Simulation summary

According to MACE-MPA-0 (machine-learned potential), Ti2Si3C5 (space group P3m1) (lattice fixed to that of W2Si3C5) (remark: without LO-TO splitting) has a maximum zone-center phonon frequency (no LO-TO splitting) of 714 1/cm.

According to rVV10, HfSn2SiO6 (space group R3) (remark: without LO-TO splitting) has a maximum zone-center phonon frequency (no LO-TO splitting) of 670 1/cm.

At the HSE level, Ta2YScO8 (space group P2) (remark: without LO-TO splitting) shows a maximum zone-center phonon frequency (no LO-TO splitting) of 833 1/cm.

At the SevenNet-0 (machine-learned potential) level, Si2Ge3C (space group Imm2) (under an applied pressure of 5 GPa) (remark: doubtful: it relaxed to a cell whose proportions differ from the given one's by over 8%; without LO-TO splitting) shows a maximum zone-center phonon frequency (no LO-TO splitting) of 622 1/cm.